Calculated properties

crystal & case & theory & remark & result \\
\hline
α-cristobalite SiO$_{2}$(101) surface with a single-silanol density of 4.9 nm⁻² & reaction O-WF5* + AlHMe2 → O-WHF4* + AlMe2F (ligand swap with a co-reactant; following O-H* + WF6 → O-WF5* + HF; the grafted W is bonded to one O of the surface), 1.63 nm² surface cell & r²SCAN+rVV10 & not checked against measurements & activation energy with respect to the adsorbed reactant 0.60 eV; E$_{TS}$ relative to separated reactants -0.79 eV; activation energy of the reverse reaction starting from the adsorbed products 1.14 eV; overall energy barrier including desorption (largest rise from any state to a later one) 1.65 eV \\
Si(111) with one H bonded to every outermost Si atom & etch step (*Si)3SiH + H2O(g) + H2O(g) → (*Si)3Si(OH) + H2(g) + H2O(g) (H2O replacing H, with a second H2O as the proton's relay), 1.15 nm² surface cell & RPBE//r²SCAN+rVV10 & r2SCAN+rVV10 missed its lab check on barriers & reaction barrier with respect to the adsorbed reactant 1.44 eV; transition state energy with respect to the separated reactants 1.48 eV; E$_{a}$,rev (from the adsorbed products) 1.92 eV; overall barrier including desorption (largest rise from any state to a later one) 1.48 eV \\
Si$_{0.5}$Ge$_{0.5}$(100)-(2×1), with one Cl on each dimer atom & etch step (*Ge)(*Si)SiCl2 + HCl(g) → (*Ge)SiCl3 + *SiH (HCl breaking the Si-Si back bond; once the site has reacted with 1 Cl2), 1.22 nm² surface cell & RPBE//r²SCAN+rVV10 & r2SCAN+rVV10 missed its lab check on barriers; includes the strain of a crowded layer; one random arrangement of the alloy & reaction barrier with respect to the adsorbed reactant 2.18 eV; transition state energy with respect to the separated reactants 2.24 eV; reverse reaction barrier 2.46 eV; effective activation energy E$_{a}$,eff (largest uphill climb from any state to a later one) 2.24 eV \\
bare anatase TiO$_{2}$(101) surface & ligand transfer O* + SOCl2 → O-SOCl* + Cl*, which hands Cl to a top Ti atom (originally bonded to 5 O), 1.55 nm² surface cell & rev-vdW-DF2//r²SCAN+rVV10 & not checked against measurements & reaction barrier with respect to the adsorbed reactant 0.42 eV; transition state energy with respect to the separated reactants -0.25 eV; reverse reaction barrier 0.79 eV; effective activation energy E$_{a}$,eff (largest uphill climb from any state to a later one) 0.42 eV \\
a-Ta$_{2}$O$_{5}$ with a surface OH coverage of 4.7 per nm² & reaction Hf(NO3)4 → Hf(NO3)3* + NO3* (with one of the surface's OH pulled off it and onto the Hf), 1.27 nm² supercell & HSE06-D3(BJ)//r²SCAN+rVV10 & r2SCAN+rVV10 missed its lab check on barriers; one patch of a glass that a learned potential made; the slab has a lower form & energy barrier with respect to the adsorbed state 1.42 eV; E$_{TS}$ relative to the separated reactants -1.07 eV \\
H-covered 4H-SiC(000-1) & reaction NH3(g) + H* → NH2* + H2(g) (exchange with a surface group; the two bonds swap partners) at a surface C atom, 0.98 nm² cell & rev-vdW-DF2//r²SCAN+rVV10 & not checked against measurements & activation energy with respect to the adsorbed reactant 4.54 eV; E$_{TS}$ relative to separated reactants 4.42 eV; activation energy of the reverse reaction starting from the adsorbed products 3.37 eV; overall energy barrier including desorption (largest rise from any state to a later one) 4.54 eV \\
β-Si$_{3}$N$_{4}$(0001) with Cl and NH coverages of 6.0 and 6.0 nm⁻² & etch step (*N)2(*NH)SiCl + HCl(g) → (*N)2SiCl2···*NH2 (HCl adding across the Si-N back bond (to *NH)), 1.50 nm² surface cell & r²SCAN+rVV10 & this method missed its lab check on barriers & reaction barrier measured from the adsorbed initial state 2.00 eV; TS energy relative to isolated reactants 1.83 eV; E$_{a}$,rev 0.07 eV; largest energy rise from any state to a later one on the reaction profile (overall barrier) 2.00 eV \\
bare W(110) & reaction BCl3 → BCl2* + Cl* (dissociative adsorption), 1.13 nm² cell & rev-vdW-DF2//r²SCAN+rVV10 & r2SCAN+rVV10 missed its lab check on barriers & activation energy with respect to the adsorbed reactant 0.12 eV; E$_{TS}$ relative to separated reactants -1.95 eV; E$_{a}$,rev 0.91 eV \\
bare TiN(100) slab & reaction APTES → C9H22NO3Si* + H* (by N-H scission, with the H going to the surface's N; APTES = (3-aminopropyl)triethoxysilane), 1.16 nm² supercell & optB88-vdW//r²SCAN+rVV10 & r2SCAN+rVV10 missed its lab check on barriers; crowded by its periodic images & energy barrier with respect to the adsorbed state 1.43 eV; E$_{TS}$ relative to the separated reactants -1.37 eV \\
a-Si:H (10% H, H$_{12}$Si$_{108}$ cell) & reaction Si-Si + NH3 → Si-NH2 + H-Si of one molecule with one Si-Si bond, attack on Si bonded to 4 Si at one representative 2.37 Å bond, displacing Si bonded to 4 Si at 90°, 96° and 116° to the breaking bond & r²SCAN on r²SCAN+rVV10 geometries & barely checked against measurements; a learned potential made the glass; other bonds change too; probably about 0.2 eV too low, to judge by coupled cluster on molecules; the highest of 2 saddles; includes the molecule's move from another atom, where it may react more easily & reaction barrier measured from the molecule's most stable state beside the bond 0.81 eV \\
amorphous MoO$_{3}$ surface bearing 4.1 OH groups per square nanometer, a model of the native oxide on Mo metal & reaction O-H* + Mo(NtBu)2(NMe2)2 → O-Mo(NtBu)(NHtBu)(NMe2)2* (Mo(NtBu)2(NMe2)2 = bis(tert-butylimido)bis(dimethylamido)molybdenum), 1.46 nm² supercell & HSE06-D3(BJ)//r²SCAN+rVV10 & r2SCAN+rVV10 missed its lab check on barriers; a lower path may exist; an electron probably moves on adsorption; one patch of a glass that a learned potential made; the adsorbed molecule is an ion & energy barrier with respect to the adsorbed state 0.52 eV \\
a-HfO$_{2}$ with a surface OH coverage of 6.7 per nm² & reaction O-H* + PH2(tBu) → O-PH(tBu)* + H2 (PH2(tBu) = (tert-butyl)phosphine), 1.19 nm² supercell & HSE06-D3(BJ)//r²SCAN+rVV10 & r2SCAN+rVV10 missed its lab check on barriers; one patch of a glass that a learned potential made; other bonds change too & energy barrier with respect to the adsorbed state 2.18 eV; E$_{TS}$ relative to the separated reactants 0.95 eV \\
glassy Na$_{2}$Si$_{2}$O$_{5}$ & reaction Si-O + H2O → Si-OH + H-O of one molecule with one Si-O bond, Si–O scission at a site chosen as representative, 1.56 Å bond, target Si bound to 4 O, leaving-group O shared by 1 Si and 3 Na at 112°, 113° and 144° to the cleaved bond & PBE0-D3(BJ) on r²SCAN+rVV10 geometries & barely checked against measurements; a learned potential made the glass; other bonds change too; probably about 0.2 eV too low, to judge by coupled cluster on molecules; the search is unsure in glasses with a metal; includes the molecule's move from another atom, where it may react more easily; the attacked bond doesn't fully break & reaction barrier measured from the molecule's most stable state beside the bond 1.56 eV \\
bare β-Ga2O3(010) & ligand transfer O* + CCl4 → O-CCl3* + Cl*, which hands Cl to a top Ga atom (originally bonded to 3 O), 1.37 nm² cell & rev-vdW-DF2//r²SCAN+rVV10 & not checked against measurements; its electronic state is in doubt; the path was followed in a higher electronic state; the surface is metastable, as it has a lower form & reaction barrier with respect to the adsorbed reactant 0.39 eV; transition state energy with respect to the separated reactants -0.32 eV; reverse reaction barrier 2.39 eV; effective activation energy E$_{a}$,eff (largest uphill climb from any state to a later one) 0.39 eV \\
a-Al$_{2}$O$_{3}$ with a surface OH coverage of 7.2 per nm² & reaction C4H4N* + H* → pyrrole at a full inhibitor layer of pyrrole (bound by pyrrole + OH* → C4H4N* + H2O; 2.7 per nm²), 1.11 nm² supercell & optB88-vdW//r²SCAN+rVV10 & r2SCAN+rVV10 missed its lab check on layers' densities and losses; one patch of a glass that a learned potential made; the slab has a lower form & E$_{a}$ 0.58 eV; reaction energy before product desorption -0.23 eV; reaction energy ΔE, products fully separated 0.48 eV; reaction energy for desorption of the gaseous product 0.70 eV \\
glassy Al$_{3}$O$_{3}$N & reaction Al-O + H2O → Al-OH + H-O of one molecule with one Al-O bond, a single 1.79 Å bond taken as typical, Al under attack has 2 Al–O and 2 Al–N bonds, leaving O bridges 3 Al with angles of 89° and 131° to the attacked bond & PBE0-D3(BJ) on r²SCAN+rVV10 geometries & barely checked against measurements; a learned potential made the glass; other bonds change too; probably about 0.2 eV too low, to judge by coupled cluster on molecules; the search is unsure in glasses with a metal; includes the molecule's move from another atom, where it may react more easily; the attacked bond doesn't fully break & reaction barrier measured from the molecule's most stable state beside the bond 0.61 eV \\